Calculated properties

gas-phase adduct of TaFI4 with HF preceding protonolysis to TaF2I3 and HI, singlet spin state
functional: ωB97X-D3(BJ)
d(H–I) for the bond formed by the reaction: 2.55 Å
bond order (Mayer) of the H–I bond formed on going from reactants to products: 0.08

the reactant complex of the gas-phase protolysis Hf(OH)I3 + H2O → Hf(OH)2I2 + HI, singlet
functional: ωB97X-D3(BJ)
d(H–I) for the bond formed by the reaction: 2.86 Å
bond order (Mayer) of the H–I bond formed on going from reactants to products: 0.03

gas-phase adduct of HfI4 with HCOOH preceding protonolysis to Hf(HCOO)I3 and HI, singlet spin state
functional: ωB97X-D3(BJ)
d(H–I) for the bond formed by the reaction: 2.43 Å
bond order (Mayer) of the H–I bond formed on going from reactants to products: 0.17